DFT results

r2SCAN+rVV10 predicts that Yb(OH)₂Cl (P2₁/m) has a H 1s orbital occupancy per atom of 0.3, a centroid of the occupied H 1s PDOS (E_VBM = 0) of -5.70 eV, a Cl 3p orbital occupancy per atom of 5.5 and a centroid of the occupied Cl 3p PDOS (E_VBM = 0) of -1.43 eV.
r2SCAN predicts that Sc₂CoPtGa₄ (Amm2) has a Co-site Vzz of 2.08 ×10²¹ V/m², a η of the EFG at Co of 0.03, an absolute value of eQV_zz/h at the cobalt nucleus of 21.1 MHz and a highest NQR transition frequency for Co of 4.53 MHz.
r2SCAN predicts that Y₄NiSe₃ (Cmmm) has a volume dependence of the magnetic moment, ∂ln m/∂ln V of 2.56 and a bulk modulus of 71.2 GPa.
r2SCAN gives CaYPtCu (Amm2) a cell volume per atom of 22.4 Å³ per atom.
r2SCAN predicts that Ni12SnB5 (Immm) has a reflectivity (450 nm) of 53 %, a reflectivity (550 nm) of 58 %, a reflectivity (633 nm) of 61 % and a reflectivity (650 nm) of 61 %.
HSE06 gives NaCo₂AlF₈ (P2/m) a computed smallest valence-to-conduction band separation at the same k-point of 5.21 eV.
r2SCAN+U predicts that InCrAsO₆ (P4₂nm) has an As–O nearest-neighbor distance of 1.83 angstrom, a Cr–O nearest-neighbor distance of 1.91 angstrom and an In–O nearest-neighbor distance of 2.08 angstrom.
r2SCAN predicts that MoNiAs₂ (P6₃/mmc) has an unscreened plasma frequency of 3.34 eV, a Fermi-surface rms average of vF of 4.46 ×10⁵ m/s, a ρλ of 20.2 ×10⁻¹⁶ Ω m², a minimum unscreened plasma frequency of 3.27 eV, a largest principal value of ωp of 3.49 eV and a ρ × λ (best axis) of 19.5 ×10⁻¹⁶ Ω m².
r2SCAN gives HfZr₃Nb (P-1) a ρλ along the worst axis of 20.5 ×10⁻¹⁶ Ω m².
HSE06 predicts that BiMo₂F₁₁ (Ibam) has a max. abs. magnetic moment per Mo atom (within atomic spheres) of 1.14 μ_B.
r2SCAN predicts that Cr₄GaC₂S (P-6m2) has an avg. Bader charge (Cr) of 1.17 e, an avg. Bader charge (Ga) of -0.45 e, an avg. Bader charge (C) of -1.59 e and an avg. Bader charge (S) of -1.06 e.
r2SCAN predicts that Sc3RuIn3Si2 (P-62m) has a reflectance dip wavelength of 630 nm and a reflectivity at the dip wavelength of 46 %.
r2SCAN gives Zr₃RhPdAuZn₃ (P-6) a reflectivity (450 nm) of 52 %, a reflectivity (550 nm) of 58 %, a reflectivity (633 nm) of 57 % and a reflectivity (650 nm) of 57 %.
r2SCAN gives Ni₃TeSe (P2₁/m) a magnetic moment per atom of 0.00 μ_B/atom.
r2SCAN predicts that Zr2Rh2Ag (P4/mbm) has a formation energy per atom of -0.62 eV per atom.
r2SCAN gives SrZrPd₂ (P4/mmm) an absorptive part of the interband relative permittivity at 3 eV of 6.3 and an absorptive part of the interband relative permittivity at 5 eV of 10.
r2SCAN gives SrSiTeO₆ (P312) a Pugh ratio (K/G) of 1.92, a longitudinal wave velocity of 6.52 km/s, a transverse elastic wave velocity vt of 3.61 km/s, an average sound velocity of 4.02 km/s, a Debye characteristic temperature of 511 K and a lower limit of lattice thermal conductivity of 1.4 W/m-K.
r2SCAN+U predicts that KCu2UBr8 (P-1) has a magnetic moment per atom of 0.08 μ_B/atom.
r2SCAN gives La2AgSn (Fm-3m) a partial DOS of La 5d states at EF per eV and La atom of 0.65, a partial DOS of La 4f states at EF per eV and La atom of 0.068, a partial DOS of Ag 4d states at EF per eV and Ag atom of 0.022, a partial DOS of Sn 5s states at EF per eV and Sn atom of 0.027 and a partial DOS of Sn 5p states at EF per eV and Sn atom of 0.095.
r2SCAN+rVV10 gives K8As2Se (Immm) a Se 4p orbital occupancy per atom of 5.4 and a centroid of the occupied Se 4p PDOS (E_VBM = 0) of -2.18 eV.
r2SCAN predicts that Ce2Co15Ga2 (R-3m) has a magnetic moment per atom of 1.16 μ_B/atom.
r2SCAN predicts that Pd6Au5Ga (Immm) has a Pd 4d orbital occupancy per atom of 9.4, a Pd 4d-band center vs. EF (occupied states) of -2.37 eV, an Au 5d orbital occupancy per atom of 9.7, an Au 5d-band center vs. EF (occupied states) of -3.89 eV, a Ga 4s orbital occupancy per atom of 1.2 and a Ga 4s-band center vs. EF (occupied states) of -6.94 eV.
r2SCAN gives ZrTi₂Co (Pnma) a Ti–Co nearest-neighbor distance of 2.39 angstrom and a Zr–Co nearest-neighbor distance of 2.60 angstrom.
r2SCAN gives BiInO3 (R3c) an in-plane electron effective mass m*ab of 1.4 m₀ and an electron effective mass along [001] of 0.80 m₀.